Computed values

Conduction-band electrons in CuGeSiP3 [Cm] was studied in r2SCAN+SOC (remark: The undoped crystal's own electrons and holes change the coefficient by 10 μV/K or more up to 10²⁰ per cm³ at 300 K, up to 10²⁰ at 600 K and up to 10²⁰ at 900 K, and the second set's often at heavier doping and lower temperature too. Those values hang on the overlap, and on giving electrons and holes the same relaxation time. r2SCAN can close a real gap. HSE06 gives these bands a gap of 0.37 eV), where its max. power factor/τ (T = 300 K) equals 11 ×10¹⁰ W/(m K² s), its max. power factor/τ (T = 600 K) equals 41 ×10¹⁰ W/(m K² s) and its max. power factor/τ (T = 900 K) equals 79 ×10¹⁰ W/(m K² s).

HfTiS4 [P2/m] was studied in r2SCAN and r2SCAN+rVV10, where its static dielectric constant equals 160.